Computed values

An In atom (bonded to 4 O; 3.79 Å from the defect) at an O vacancy (charge 0; the missing O was bonded to 2 In, 1 Ga and 1 Zn; nearest metals Ga at 1.3 Å, In at 2.0 Å, In at 2.4 Å, Zn at 2.5 Å and In at 3.5 Å) in amorphous In-Ga-Zn oxide (In:Ga:Zn = 4:1:1) was studied in HSE06 on r²SCAN geometries (remark: such values missed their lab check, which had only other elements; a learned potential made the glass; the sign means little, as η is near 1), where its ¹¹⁵In quadrupole coupling C_Q (eQV_zz/h) equals -217 MHz.

An O atom (in C11H20O2; bonded to H and C; donating an H bond to O) of reacted 2,2,6,6-tetramethyl-3,5-heptanedione (enol) (turned into C12H23O2 (with CH3 from the slab, on Si)) on CH3-terminated amorphous SiO2 (4.1 Si-CH3 nm⁻²) (at a coverage of 0.34/nm²) was studied in r²SCAN on r²SCAN+rVV10 geometries (remark: one small patch, and a learned potential made the glass; other products may be lower), where its ground-state QTAIM charge of O equals -1.27 e, its final-state partial charge on O from Bader analysis, including the charge of the core hole equals -0.80 e and its Bader electrons gained by the adsorbate upon core-hole creation (overestimates the charge transfer) equals 0.15.

Within optB88-vdW//r²SCAN+rVV10, the reaction MoO2Cl2 → MoO2Cl2* (between the inhibitors) at a full inhibitor layer of trimethoxy(propyl)silane (bound by Si(nPr)(OMe)3 → SiC5H13O2* + CH2O* + ½ H2; 2.0 per nm²) on bare Mo(110) surface (1.54 nm² of surface per supercell) (remark: not checked against measurements; the top may be a constrained point on the way into the layer) is found to have an E_TS − E(separated reactants) of -1.10 eV.

LaScO3 perovskite (single-domain P21/c phase at 0 K, (111) thin film with -2% in-plane biaxial strain, axes a_pc ≤ b_pc ≤ c_pc, strain held fixed) was studied in r²SCAN+rVV10 with PBEsol's Born charges and ε∞ (remark: not checked against measurements), where its out-of-plane differential permittivity averaged over fields from −1 to +1 MV/cm equals 28.0, its field-induced polarization perpendicular to the film at 1 MV/cm equals 2.39 μC/cm² and its dielectric energy storage density under a field of 1 MV/cm perpendicular to the film equals 1.18 J/cm³.

Within r²SCAN, the Σ5 (310)[001] symmetric tilt grain boundary in diamond-cubic Si is found to have a largest cavity radius, center to nearest nucleus of 2.53 Å.

Within RPBE//rev-vdW-DF2, the reaction IrF5* → IrF4* + F* on Ir(111) (remark: this method puts whole depositions too far uphill) is found to have a surface reaction energy ΔE, each adsorbate in its own cell of -0.42 eV.

the gas-phase ion-pair dissociation e⁻ + RuOCl2 → RuOCl⁺ + Cl⁻ + e⁻ was studied in B2GP-PLYP-D3(BJ)//ωB97X-D3(BJ) (remark: not checked against measurements; a ground state's spin is unsure), where its minimum energy thermochemically required for the reaction at 0 K equals 9.04 eV.

AuCu3-type ScGa3 (structure optimized with r2SCAN) was studied in LAK + Boltzmann transport with a constant mean free path (remark: the same calculation in r2SCAN missed its lab check), where its Hall carrier concentration n_H at 295 K (from the magnitude of the mean R_H) equals 2.61 ×10²² cm⁻³ and its ratio of Hall mobility to mean free path (in nm) at 295 K equals 2.45 cm²/(V s).